Computed values

When Ga3MnZr5 in P63/mcm is calculated with r2SCAN, the magnetization M is 0.0 μ_B/atom.